Sr2ZnSbAs (Cmc21, no. 36); r2SCAN+rVV10 shifted to the HSE06 gap; refractive index at long wavelengths 2.99; electronic permittivity 8.96; refractive index at 589 nm 3.86; birefringence at long wavelengths 0.236; birefringence at 589 nm 0.522; onset of direct absorption at 1 per μm 1.83 eV
Tb3Cu4Sn4 (Immm, no. 71); r2SCAN meta-GGA; field gradient Vzz (Cu) -1.82 ×10²¹ V/m²; field gradient's asymmetry (Cu) 0.71; quadrupole coupling size (Cu) 9.66 MHz; highest NQR line (Cu) 5.22 MHz
La8PdAg2 (C2/m); r2SCAN meta-GGA; field gradient Vzz (Pd) -2.59 ×10²¹ V/m²; field gradient's asymmetry (Pd) 0.06; quadrupole coupling size (Pd) 41.3 MHz; highest NQR line (Pd) 12.4 MHz; field gradient Vzz (Ag) 9.15 ×10²¹ V/m²; field gradient's asymmetry (Ag) 0.43
Ca3PdGa3Sn2 (P-62m); r2SCAN meta-GGA; nearest neighbours (Ga–Ga) 2.77 Å; nearest neighbours (Pd–Ga) 2.77 Å; nearest neighbours (Ga–Sn) 2.89 Å; nearest neighbours (Ca–Pd) 2.92 Å